Computed values

## HfCrCN (Cm)
DFT-PBE results
calculated band gap: 0.00 eV

## ordered Hf0.25Ti0.75O2 (P2/m), -0.5% biaxial strain in the (100) plane
GFN1-xTB (tight binding) results
calculated band gap: 1.48 eV

## lithium lanthanum double tungstate (I-4)
HSE06@PBE results
calculated band gap: 5.93 eV

## Fe-Co-Pd compound FeCoPd2 (Fm-3m)
PW91 results
calculated band gap: 0.00 eV

## potassium silver selenide (K5AgSe3) (P-62m), +1.5% biaxial strain in the (0001) plane
PBE+D3(BJ) results
calculated band gap: 1.08 eV

## La-Al-Ru compound LaAlRu (Imma)
WC results
calculated band gap: 0.00 eV

## Cd2PCl, 2D sheet
PBE+D3 results
remark: doubtful: the gap is so narrow that the bands may be crossed or inverted
calculated band gap: 0.14 eV

## Pb2GaBiO6 (P4/mmm)
DFT-PBEsol results
calculated band gap: 0.00 eV

## Al3GaAs4 (P-43m), -2.25% biaxial strain in the (111) plane
DFT-HSE06 results
calculated band gap: 1.82 eV
measured: unstrained Ga0.25Al0.75As (alloy, F-43m): band gap = 2.0 eV (300 K, indirect, Schottky barrier photoresponse)

## AlTaO4 (I-4m2)
GW (G0W0 from PBE) results
calculated band gap: 3.97 eV

## zinc-blende cadmium(II) telluride (F-43m), -1.2% uniaxial strain along [111]
DFT-HSE06 results
calculated band gap: 1.26 eV
measured: unstrained CdTe (F-43m): band gap = 1.5 eV (bulk)

## AlB3N3P (Cm)
PBE+D3(BJ) results
calculated band gap: 1.17 eV